DFT results

Task: estimate the GGA-PBEsol result for the band of the O-H stretch of hydrogen-bonded OH bonded to Hf and Si (the lower in wavenumber of 2 such; one mode per cell) at the reacting site after the step O-H* + HfCl4 → O-HfCl3* + HCl on hydroxylated α-quartz SiO₂(10-10) with 7.6 vicinal Si–OH per nm² (1.3 nm² surface cell) (remark: the product may have lower forms).
Answer: ⟨d⟩ of the stretching bonds 1.009 Å